Simulation summary

We ran PBEsol on HSE06 geometries on the complex formed by substitutional Ge and interstitial C in C (space group Fd$\bar{3}$m) (charge -1, spin 1/2, about Cs symmetry, nucleus: C with 4 C at 1.50 to 1.56 Å, 2.17 Å from the atom with the most spin, mean of 2 alike) and found that its ¹³C Fermi contact term a is 40.9 MHz, its b(¹³C) (where A∥ = a + 2b) is 3.54 MHz and its net spin within the atom's Voronoi cell is 0.034 electrons.